DFT results

1. amorphous HfO2 with 6.7 OH/nm², tetrakis(dimethylamido)zirconium adsorbed, surface cell area 1.19 nm², p = 10 Pa: transition-state theory on ωB97M-V//r2SCAN+rVV10 (remark: not checked against measurements; one patch of a glass that a learned potential made) log10 of the equilibrium fractional coverage by the intact molecule at 250 °C, ignoring reactions -6.9
2. β-Si3N4(0001) with surface group densities of 6.0 nm⁻² (OH) and 6.0 nm⁻² (NH), tetrakis(dimethylamido)hafnium adsorbed, surface cell area 1.50 nm², p = 10 Pa: transition-state theory on rev-vdW-DF2//r2SCAN+rVV10 (remark: not checked against measurements; the slab has a lower form) log10 of the equilibrium fractional coverage by the intact molecule at 250 °C, ignoring reactions -9.1
3. bare Cu(111) surface, bis(ethylcyclopentadienyl)ruthenium adsorbed on a full inhibitor layer of pivalic acid (bound by tBuCOOH → C5H9O2* + ½ H2; 3.4 per nm²), less one molecule per cell,, surface cell area 1.48 nm², p = 10 Pa: transition-state theory on rev-vdW-DF2//r2SCAN+rVV10 (remark: not checked against measurements; the inhibitors move aside, over an unknown barrier; with estimated vibrations) log10 of the equilibrium fractional coverage by the intact molecule at 250 °C, ignoring reactions -11.5
4. Ge(100) (2×1) reconstructed surface with every dimer atom capped by one H, BCl3 adsorbed, surface cell area 1.28 nm², p = 10 Pa: transition-state theory on r2SCAN+rVV10 (remark: not checked against measurements) log10 of the equilibrium fractional coverage by the intact molecule at 250 °C, ignoring reactions -10.1
5. bare Ru(0001) surface, dichlorobis(cyclopentadienyl)hafnium adsorbed on a full inhibitor layer of acetic acid (bound by AcOH → C2H3O2* + ½ H2; 7.6 per nm²), surface cell area 1.57 nm², p = 10 Pa: transition-state theory on r2SCAN+rVV10 (remark: not checked against measurements; with estimated vibrations) log10 of the equilibrium fractional coverage by the intact molecule at 250 °C, ignoring reactions -10.1
6. α-cristobalite SiO2(101) surface with a single-silanol density of 4.9 nm⁻², bis(ethylcyclopentadienyl)ruthenium adsorbed on a full inhibitor layer of (dimethylamino)trimethylsilane (bound by SiMe3(NMe2) + H* → SiC3H9* + C2H7N; 2.5 per nm²), less one molecule per cell,, surface cell area 1.63 nm², p = 10 Pa: transition-state theory on optB88-vdW//r2SCAN+rVV10 (remark: not checked against measurements; with estimated vibrations) log10 of the equilibrium fractional coverage by the intact molecule at 250 °C, ignoring reactions -4.5
7. amorphous Al2O3 with 7.2 OH/nm², thiophene adsorbed, surface cell area 1.11 nm², p = 10 Pa: transition-state theory on HSE06-D3(BJ)//r2SCAN+rVV10 (remark: not checked against measurements; includes a surface proton's move; one patch of a glass that a learned potential made; the slab has a lower form) log10 of the equilibrium fractional coverage by the intact molecule at 250 °C, ignoring reactions -4.2
8. bare Si0.5Ge0.5(100), with buckled dimers (p(2×2)), Si2H6 adsorbed, 1.22 nm² cell, gas at 10 Pa: transition-state theory on HSE06-D3(BJ)//r2SCAN+rVV10 (remark: not checked against measurements; one random arrangement of the alloy) log10 of the equilibrium fractional coverage by the intact molecule at 250 °C, ignoring reactions -4.3
9. bare W(110) surface, (cyclopentadienyl)tris(dimethylamido)hafnium adsorbed on a full inhibitor layer of benzenethiol (bound by PhSH → C6H5* + S* + ½ H2; 2.0 per nm²), less one molecule per cell,, surface cell area 1.48 nm², p = 10 Pa: transition-state theory on r2SCAN+rVV10 (remark: not checked against measurements; with estimated vibrations) log10 of the equilibrium fractional coverage by the intact molecule at 250 °C, ignoring reactions -2.0
10. clean TiN(100) surface, tricarbonyl(2,3-dimethylbutadiene)ruthenium adsorbed on a full inhibitor layer of pyridine (bound by pyridine → C5H4N* + ½ H2; 4.5 per nm²), less one molecule per cell,, surface cell area 1.78 nm², p = 10 Pa: transition-state theory on optB88-vdW//r2SCAN+rVV10 (remark: not checked against measurements; its electronic state is in doubt; with estimated vibrations) log10 of the equilibrium fractional coverage by the intact molecule at 250 °C, ignoring reactions -9.3
11. amorphous TiO2 with 4.1 OH per nm², tetrakis(dimethylamido)hafnium adsorbed on a full inhibitor layer of bis(dimethylamino)dimethylsilane (bound by SiMe2(NMe2)2 + H* → SiC4H12N* + C2H7N; 2.0 per nm²), 1.46 nm² cell, gas at 10 Pa: transition-state theory on r2SCAN+rVV10 (remark: not checked against measurements; one patch of a glass that a learned potential made; with estimated vibrations) log10 of the equilibrium fractional coverage by the intact molecule at 250 °C, ignoring reactions -7.7
12. bare Mo(110) surface, MoCl5 adsorbed on a full inhibitor layer of HCOOH (bound by HCOOH → CHO2* + ½ H2; 7.2 per nm²), surface cell area 1.54 nm², p = 10 Pa: transition-state theory on optB88-vdW//r2SCAN+rVV10 (remark: not checked against measurements; each molecule is taken to wait as the bound ion; the adsorbed precursor is ionized, so this holds only at about one per cell; with estimated vibrations) log10 of the equilibrium fractional coverage by the intact molecule at 400 °C, ignoring reactions -1.7